Neutral Cd on the Mg site (CdMg) (site 2 of 3) in Mg3Cd3S5Se (Pm) (24-atom cell, from the pure elements) was studied in PBEsol, where its formation energy equals 1.54 eV.
A neutral Te vacancy (site 6 of 6) in MgCd2Zn3Te6 (Pmm2) (24-atom cell, from the pure elements) was studied in AM05 (remark: doubtful: it includes the strain energy of another functional's geometry), where its formation energy equals 2.96 eV.